Computed values

zinc metasilicate (ZnSiO3) [#12], neutral V_{Si} center, 30-atom supercell
functional: PBE
theoretical electronic gap between occupied and empty levels: 0.000 eV